We ran r²SCAN on an O vacancy filled by one H in amorphous In2O3 (150-atom simulation cells) (Fermi level at the conduction band minimum, against ½O2 and ½H2) (remark: a learned potential made the glass; not checked against measurements) and found that its root-mean-square deviation of the formation energy from its site average, charge +1 is 0.29 eV. When an H-occupied O vacancy in amorphous In-Sc oxide with In:Sc = 5:1 (Fermi level at the conduction band minimum, against ½O2 and ½H2) is calculated with HISS (remark: a learned potential made the glass; not checked against measurements; some of its traps are shallow in r2SCAN, and may ionise in a larger cell; at some sites another trap is over 1 eV lower), the root-mean-square deviation of the formation energy from its site average, charge -1 is 0.55 eV. We ran HSE on a substitutional chlorine impurity (Cl_O) in an amorphous oxide of Ga and Zn in the atomic ratio 1:2 (Fermi level at the conduction band minimum, against ½Cl2 and ½O2) (remark: a learned potential made the glass; not checked against measurements; some of its traps are shallow in r2SCAN, and may ionise in a larger cell) and found that its root-mean-square deviation of the formation energy from its site average, charge -1 is 0.59 eV.